Computed values

Compound	Symmetry	System	Theory	Remark	Result
α-PbO2-type (TiO2)_16 cell with Ga occupying 1 and P occupying 1 of the Ti positions	-	energetically preferred among sampled configurations, mechanically free	PBEsol	the same calculation in r2SCAN+rVV10 missed its lab check; the rutile cell can't hold a distortion that may lower it; these methods wrongly put other TiO2 phases below rutile; the α-PbO2-type cell's phonons weren't tested	E − E_rutile -15.3 meV per formula unit
LaAlO3 glass	-	reaction Al-O + H2S → Al-SH + H-O of one molecule with one Al-O bond, reaction at Al in 4-fold O coordination, cleaving a representative 1.76 Å bond to O that is linked to 2 Al and 1 La at 120° and 134° to the cleaved bond	r2SCAN+rVV10	this method missed its lab check on reaction energies; a learned potential made the glass; other bonds change too; the search is unsure in glasses with a metal; the molecule falls apart with no barrier; the attacked bond doesn't fully break	reaction free energy ΔG (T = 25 °C, p = 1 bar for each gas) 2.75 eV; reaction free energy ΔG (T = 400 °C, p = 1 bar for each gas) 3.43 eV; reaction free energy ΔG (T = 900 °C, p = 1 bar for each gas) 4.30 eV
HfZrO4 (HZO)	Pc	Y_{Hf}–La_{Zr}, polar orthorhombic phase, Hf and Zr in alternate (001) planes, charge -1, spin 1/2, about C1 symmetry, nucleus: Y with 7 O at 2.19 to 2.31 Å, part of the defect, 4.5 Å from the atom with the most spin	PBEsol on HSE06 geometries	this charge is never the stable one; the isotropic part lacks core polarization	⁸⁹Y isotropic hyperfine coupling constant -0.11 MHz; ⁸⁹Y uniaxial hyperfine constant (A∥ − a_iso)/2 -0.08 MHz
Si (silicon)	-	C_{Si}–Bi_{Si}, charge 0, spin 1/2, about C3v symmetry, nucleus: Si with 4 Si at 2.35 to 2.36 Å, 5.6 Å from the atom with the most spin, mean of 3 alike	r2SCAN on HSE06 geometries	the isotropic part lacks core polarization	isotropic hyperfine interaction with the ²⁹Si nucleus -18.0 MHz; silicon-29 dipolar hyperfine coupling constant (A∥ − A_iso)/2 -0.77 MHz
bare GaN(10-10) surface	-	ordered monolayer of the carboxylic acid C13H26O2 (R-COOH → RCOO* + H*, R = dodecyl, H* on a surface anion), 1-molecule cell, 3.04 molecules/nm²	optB88-vdW on rev-vdW-DF2 geometries	not checked against measurements	SAM formation energy per molecule vs the unfunctionalized surface and gas-phase precursor (negative if exothermic) -4.82 eV
interstitial H near the interface of HfO2 on GaN(0001)	-	0.1 Å into the GaN from interface 2, the N face, (000-1), of GaN against HfO2, bonded to 1 N at charge +1, bonded to 3 Hf at charge -1, Fermi level at the VBM of GaN, against H2 molecules	HSE06	one site in one model; not checked against measurements	E_form(q = +1) -2.68 eV
bare Cu2O(111) surface	-	surface O atom (bonded to 3 Cu, and to Si of the adsorbate; level with the adsorbate-free surface's top heavy atom) beside reacted SiMe3Cl (split into C3H9Si (on Cu and O) and Cl (on Cu)), θ = 0.81 nm⁻²	HSE06 ΔSCF on r2SCAN+rVV10 geometries	its lab check passed, but had no case like this; another termination may be more stable; the surface is metastable, as it has a lower form; includes a rearrangement of the slab; other products may be lower	O 1s binding energy (referenced to the vacuum level of the adsorbate-free surface, calibrated to one measured line) 536.93 eV; EB(O 1s) − EB(substrate O 1s) 1.26 eV
ZnSe (zinc selenide)	-	In_{Zn}–Al_{Zn}, charge 0, Cs symmetry, local vibrational mode: the highest of 3, mainly a stretch of Se-Al	PBEsol at r2SCAN's lattice	-	harmonic wavenumber for a supercell of 64 lattice sites with single-k-point sampling 345 cm^-1
amorphous In-Ga oxide (In:Ga = 1:5)	-	In atom (bonded to 5 O; 3.20 Å from the defect) at interstitial H (charge -1; as H on metal; nearest metals In at 1.8 Å, In at 2.0 Å, Ga at 2.8 Å, Ga at 2.8 Å and In at 3.2 Å)	r2SCAN	such values missed their lab check, which had only other elements; a learned potential made the glass; usually not the lowest form at this charge; includes a lasting rearrangement of the glass	¹¹⁵In quadrupole coupling C_Q (eQV_zz/h) -264 MHz; asymmetry parameter of the nuclear quadrupole interaction 0.47
HfO2 (polar orthorhombic, No. 29) doped with Ca and W on 3.12% and 3.12% of the cation sites respectively	-	zero external stress, single Hf30CaWO64 SQS cell, concerted ferroelectric switching by O migration across the cation layers via Pbcm	HSE06 on r2SCAN+rVV10 geometries	-	theoretical bandgap energy (at the transition state) 3.8 eV
Ni(acac)2 adsorbed on Ni/Si-terminated NiSi(010) (axes b < a < c)	-	acac: acetylacetonate	r2SCAN+rVV10//rev-vdW-DF2	the same calculation in rev-vdW-DF2 missed its lab check on binding energies	G_ads (harmonic), 10 Pa, 200 °C -2.68 eV; G_ads (harmonic), 10 Pa, 300 °C -2.36 eV; G_ads (harmonic), 10 Pa, 400 °C -2.06 eV
trigonal yttrium oxyfluoride	-	Nb_{Y} defect	HSE06	less sure for a partly filled d or f shell; the carriers may be the host's own; a charge may not be stable; the host's gap may be too narrow	transition level ε(0/2-) measured from the VBM 6.08 eV; transition level ε(0/2-) measured down from the CBM 0.56 eV
ScCl3 + CH3OH → Sc(CH3O)Cl2 + HCl (gas-phase protonolysis)	-	-	ωB97M-V//ωB97X-D3(BJ)	this method missed its lab check on transition metals' reaction enthalpies	reaction free energy ΔG at 100 °C and 1 bar 10.3 kJ/mol; reaction free energy ΔG at 200 °C and 1 bar 11.1 kJ/mol; reaction free energy ΔG at 300 °C and 1 bar 11.8 kJ/mol; reaction free energy ΔG at 400 °C and 1 bar 12.5 kJ/mol
amorphous In-Ga-O with In:Ga = 2:1	-	Ga atom (bonded to 4 O; 2.40 Å from the defect) at interstitial H (charge -1; as H on metal; nearest metals In at 1.8 Å, In at 2.0 Å, Ga at 2.4 Å, Ga at 3.3 Å and Ga at 3.6 Å)	HSE06 on r2SCAN geometries	such values missed their lab check; a learned potential made the glass; usually not the lowest form at this charge	⁷¹Ga quadrupole coupling C_Q (eQV_zz/h) -8.8 MHz
As dangling bond (backed by one As, one Ga and one In) with added OH near the interface of Al2O3 on As-terminated In0.5Ga0.5As(001)	-	1.3 Å from interface 2 on the In0.5Ga0.5As side, bottom As-terminated In0.5Ga0.5As(001) surface in contact with Al2O3	r2SCAN	one site in one model; the passivant doesn't stay bonded at the defect; the defect moves or rebonds away from this site; its depth differs with its charge; this method missed its lab check	d(O-H), q = -2 0.975 Å; harmonic ν(O-H) at charge state -2 3455 cm^-1; anharmonic ν(O-H), q = -2 3161 cm^-1; harmonic ν(O-D) at q = -2 2515 cm^-1; anharmonic O–D stretching-mode wavenumber (q = -2) 2361 cm^-1
amorphous Ga-Zn-O with Ga:Zn = 1:5	-	O atom (bonded to 4 Zn at 1.94 to 2.06 Å) (the higher in coupling of 2 such), defect-free, melt-quenched sample 4	r2SCAN with semicore states	such values missed their lab check; a learned potential made the glass	¹⁷O QCC (C_Q) 3.09 MHz